InTa<sub>2</sub>F<sub>11</sub> (indium tantalum fluoride) [No. 72] by DFT-r2SCAN -> electron effective mass 4.10 electron masses
Mn11Si5 [Pm-3m] by DFT-r2SCAN -> plasma frequency 2.27 eV, rms Fermi velocity 2.04 ×10⁵ m/s, resistivity times mean free path 21.5 ×10⁻¹⁶ Ω m², spin polarisation of current 100 %